Calculated properties

compound, space group, system, method, remark, surface formation energy [J/m2]
rhombohedral Mg2Zn3SSe4 (11-20), R3m, thickness t = 4.0 Å, HISS, doubtful: it includes the strain energy of another functional's geometry, 0.35
tetragonal Cs2YbCl4 (100), I4/mmm, thickness t = 5.3 Å, MACE-MPA-0 (machine-learned potential), -, 0.20
RhNi3Al4, P4/mmm, "(110) surface, 6.1 Å film", DFT-PBEsol, -, 1.86
orthorhombic Au6Ag2Ge (010), Cmmm, thickness t = 14.1 Å, PET-MAD-S 1.6 (machine-learned potential), -, 0.95
trigonal Cs2BiF6 (10-10), P-3m1, thickness t = 22.4 Å, HISS, doubtful: it includes the strain energy of another functional's geometry, 0.13
YTe2, P4/nmm, "(100) surface, 15.3 Å film", DFT-r2SCAN, -, 0.38
monoclinic Mg2CdZnO4 (010), Cm, thickness t = 6.7 Å, DFT-r2SCAN, -, 1.19
InAlPAs, Cm, "(010) surface, 4.1 Å film", PET-OMAD-S (machine-learned potential), -, 0.62
rhombohedral Sc4PdNi3 (10-10), R-3m, thickness t = 5.2 Å, HSEsol, doubtful: it includes the strain energy of another functional's geometry, 1.57
tetragonal TiGeO4 (100), I-4m2, thickness t = 3.7 Å, DFT (LDA), doubtful: it includes the strain energy of another functional's geometry, 0.85
hexagonal LaNi2Ga (10-10), P6_3/mmc, thickness t = 7.2 Å, r²SCAN+rVV10, doubtful: it includes the strain energy of another functional's geometry, 1.84
LuBiO3, R3c, "(11-20) surface, 8.8 Å film", BEEF-vdW, doubtful: it includes the strain energy of another functional's geometry, 0.99